| Crystal | Symmetry | Case | Method | Remark | Result |
|---|---|---|---|---|---|
| β-Si3N4 | P63/m | Mg on Si's site next to a vacancy of N, on the N site with 3 Si neighbours at a mean 1.74 Å, net spin 1 μB at charge -2 and 0 μB at charge -3 | DD-r2SCAN | the pair isn't bound at some charges; such barriers missed their lab check, and real ones can be far lower | electron capture barrier Eb (classical, CCD, initial charge state q = -2) 0.09 eV; activation barrier for capture of an electron at charge -2, Marcus model 0.08 eV |
| a-InGaZnO₄ slab with a surface OH concentration of 6.9 per nm² | - | reaction O-H* + SiHCl3 → O-SiHCl2* + HCl (first ligand exchange), periodic cell with a 1.16 nm² cross section | transition-state theory on rev-vdW-DF2//r2SCAN+rVV10 | r2SCAN+rVV10 missed its lab check on barriers; a higher saddle may lie on the way; one patch of a glass that a learned potential made; other bonds change too | log10 k for the surface reaction of the adsorbed reactant (k in s⁻¹, 100 °C) 8.9; log10 k for the surface reaction of the adsorbed reactant (k in s⁻¹, 200 °C) 9.8; log10 k for the surface reaction of the adsorbed reactant (k in s⁻¹, 300 °C) 10.3; log10 k for the surface reaction of the adsorbed reactant (k in s⁻¹, 400 °C) 10.7 |
| Ir(111) (clean surface) | - | Ru atom (in C10H8Ru; bonded to 10 C, and to 2 Ir of the surface) of reacted RuCp2 (split into C10H8Ru (on Ir) and 2 × H (on Ir)), surface concentration Γ = 0.98 nm⁻² | r2SCAN ΔSCF on r2SCAN+rVV10 geometries | its lab check passed, but had no case like this; its calibration, in a metal, may not carry over; other products may be lower; less sure for a transition metal in a compound | binding energy Eb of the ruthenium 3d5/2 level with respect to the Fermi energy after calibration to one experimental line 280.69 eV |
| Hf0.5Zr0.5O2/SiO2 on Si(001) | - | O atom (bonded to 1 Si at 1.62 Å and 2 Hf at 2.08 to 2.28 Å; 0.5 Å into the amorphous SiO2 from the SiO2/Hf0.5Zr0.5O2 interface nearest the channel's lower face) in a stack | HSE06 ΔSCF | atoms' shifts narrowly missed their lab check; one small model of the interface | shift in oxygen 1s binding energy from the average for atoms inside the amorphous SiO₂ layer atop the channel -0.15 eV |
| 3C-SiC crystal (F-43m) with 1.8×10²¹ bismuth atoms per cubic centimeter incorporated on 3.7% of its carbon sites | - | periodic dopants in charge state q = 0, undoped lattice parameters from r2SCAN, w/o SOC | TASK on r2SCAN geometries | not checked against measurements | CBM shift upon doping, with host-core alignment -0.291 eV; spectral weight retained by the conduction band edge 90 %; projection of the CBM state onto Bi 4.5 % |
| an O vacancy holding two H in amorphous In-Ga-Zn oxide (In:Ga:Zn = 1:4:1) | - | - | HSE06 | a learned potential made the glass; not checked against measurements | site-to-site standard deviation of the lowest H hopping barrier, metal-to-metal hops, q = 0 0.34 eV; std. dev. over sites of the min. single-hop barrier height, 2 H on metals → H on metal + OH, q = 0 0.44 eV; between-site standard deviation of the lowest one-step barrier height ΔE‡ for converting a pair of M–H species to H₂ (net charge 0) 0.14 eV |
| bare Ru(0001) slab | - | reaction SiMe2(nBu)(NMe2) → SiMe2(nBu)* + NMe2* (SiMe2(nBu)(NMe2) = butyl(dimethylamino)dimethylsilane), lateral cell area: 1.01 nm² | r2SCAN+rVV10 | not checked against measurements | ΔE, separated reactants → adsorbed products, annealed surface -2.39 eV |
| H_i in a-In-Ga-O (In:Ga = 3:1) | - | realization no. 4 of the 180-atom cell, electron chemical potential at the CBM, atomic reference ½H₂ | r²SCAN | a learned potential made the glass; the activation energy is too high, to judge by measurements | formation plus migration energy for long-range diffusion, from the lowest-energy site, charge state +1 -0.14 eV |
| gas-phase ion-pair formation e⁻ + HfEt(NMe2)2 → Hf(NMe2)2⁺ + C2H5⁻ + e⁻ | - | - | B2GP-PLYP-D3(BJ)//ωB97X-D3(BJ) | not checked against measurements | thermochemical threshold at 0 K 8.74 eV |
| gaseous AuF | - | name: gold monofluoride | ωB97M-V//ωB97X-D3(BJ) | not checked against measurements | vertical electron affinity EA_v 1.92 eV; adiabatic electron affinity Eea 2.04 eV; E(neutral) − E(anion) at the anion's equilibrium geometry 2.25 eV |
| rutile TiO₂ with 2 Ti replaced by Bi and 1 oxygen vacancy in a supercell of 8 formula units | - | lowest-energy arrangement identified, zero stress, space group Cm (No. 8), axes of the ideal rutile cell with a ≤ b | LDA | the same calculation in PBEsol on the r2SCAN+rVV10 structure missed its lab check | high-frequency dielectric constant along a 6.24; bb component of the electronic dielectric tensor 6.24; high-frequency dielectric constant along c 7.42 |
| reaction Hf(N(CH3)2)3(NH2)* → Hf(N(CH3)2)3* + NH2* on Hf/N-terminated HfN(100) | - | - | r2SCAN+rVV10//rev-vdW-DF2 | the same calculation in rev-vdW-DF2 missed its lab check | activation barrier relative to the adsorbed reactant 1.23 eV |
| Al3Sc | Pm-3m | free-standing 0.72 nm thick (110) film, 5 atomic layers, both faces Al-terminated, with 4.2 N atoms/nm² adsorbed in an ordered layer on the top face | PBEsol on rescaled r2SCAN geometries | - | N(EF) per atom of the conductor 0.654 states/(eV atom) |
| zircon-type HfSiO₄ | - | F_O center, lowest formation energy configuration for each q | DD-r2SCAN | not checked against measurements | ΔV_rel (q = +1, EF = EV) 1.0 Å³; V_rel (q = +1, EF = CBM) 4.9 Å³; biaxial strain coefficient of the formation energy ((001) plane, tensile strain positive) in charge state +1, Fermi energy at the valence-band maximum -17 meV/%; lowest slope of formation energy vs. tensile strain among defect orientations, uniaxial stress along [100], charge +1, Fermi level at the valence band maximum -38 meV/%; strain coefficient of the formation energy (tension positive) for uniaxial loading along [100] with free lateral relaxation, most positive over orientations, charge +1, Fermi level at EV 22 meV/% |
| amorphous oxide of In and Zn in the atomic ratio 1:1 | - | In atom (bonded to 6 O; 2.62 Å from the defect) at interstitial H (charge -1; as a hydroxyl; nearest metals Zn at 2.3 Å, In at 2.5 Å, In at 2.6 Å, In at 2.8 Å and In at 2.8 Å) | r²SCAN | not checked against measurements; a learned potential made the glass; metals trap two of the electrons, and in HSE06 such forms are almost never as stable as charge +1; includes a lasting rearrangement of the glass; without the cell's charged background, about 0.2 eV higher per unit of positive charge; with the core hole its sign may differ | initial-state In 1s core-level binding energy shift relative to the In average in the defect-free film -0.11 eV; defect-induced initial-state shift in the In 1s binding energy of the same atom -0.23 eV |
| D022-TiGa3 | I4/mmm | - | HSE06 | not checked against measurements | total Fermi surface area, summed over both spins 21.2 Å⁻²; ⟨vF⟩ 8.21 ×10⁵ m/s; g(EF), electronic density of states per atom at the Fermi level 0.265 states/(eV atom) |
| gas-phase reaction GeCl3(OMe) → GeHCl3 + HCHO | - | - | CCSD(T)//PBE0-D3(BJ) | not checked against measurements | molar enthalpy of reaction, Δ_rH_m, at 298 K 121.3 kJ/mol |
| SiCl₂(ads) on clean Mo(110) | - | adsorbed as the whole molecule, 0.89 per square nanometre | r2SCAN+rVV10 | at best metastable, as a reacted form is lower in r2SCAN+rVV10 | q_ads (Bader, net) -0.73 e; work function shift upon adsorption -0.10 eV |
| Ga-substituted polar orthorhombic Hf₀.₅Zr₀.₅O₂ with Ga on 6.25% of cation sites and 1.56% of the O sites vacant to compensate it | - | (001) film, -1% biaxial strain, Hf₁₅Zr₁₅Ga₂O₆₃ SQS cell, homogeneous polarization switching with polar and spacer layers interchanged | HSE06 on r2SCAN+rVV10 geometries | - | calculated electronic band gap (at the transition state) 5.21 eV |
| α-AlF3(01-12) at its sixfold site | - | reaction Al(dmae)2* + F* → Al vacancy + AlF(dmae)2(g) (dmae = 2-dimethylaminoethoxide) at a top Al atom (originally bonded to 6 F), 1.92 nm² cell | ωB97M-V//r2SCAN+rVV10 | not checked against measurements; crowded by its periodic images | desorption energy (E_des) of the etch product 5.85 eV |
| Al at the Rh(111)/β-Si₃N₄(0001) coincidence interface | - | solute on an Rh site 0.9 Å from the interface, one per 1.56 nm², 25:3 cell match, 30° rotation, Si₃N₄ strain 2% and 2% | r²SCAN | not checked against measurements; an idealized interface, with no sites tried inside the Si3N4 | energy change on moving the solute from a substitutional site in bulk Rh to the segregation site -0.36 eV |
| COH adsorbed on Co/Si-terminated CoSi(100) | - | - | rev-vdW-DF2 | - | minimum adsorbate–surface C–Co distance 1.79 Å; minimum adsorbate–surface C–Si distance 1.87 Å; intra-adsorbate C–O bond length 1.32 Å; intra-adsorbate O–H bond length 0.98 Å |
| the reaction RhCl(CO)2* + O* → RhCl(CO)* + CO2* on Rh(111) precovered with 6.0 O per nm² | - | 1.01 nm² cell | harmonic transition-state theory on r2SCAN+rVV10//rev-vdW-DF2 | the same calculation in rev-vdW-DF2 missed its lab check on clean surfaces' barriers; the layer rearranges into a higher form than its reference, and a lower one may exist; the barrier may be too low, as DFT didn't follow the whole path; the slab's lower magnetic state isn't used; may be too fast, as any rise to the separated fragments isn't counted | log10 of the forward rate constant in s⁻¹ at 200 °C, per site at unit coverages -1.2; log10 of the forward rate constant in s⁻¹ at 300 °C, per site at unit coverages 1.3; log10 of the forward rate constant in s⁻¹ at 400 °C, per site at unit coverages 3.0 |
| the gas-phase dissociation PhCOOH⁺ → C7H5O (SMILES O=[C]c1ccccc1) + OH⁺ | - | parent molecule: benzoic acid | ωB97M-V//ωB97X-D3(BJ) | not checked against measurements | ΔE_diss(0 K) 8.37 eV |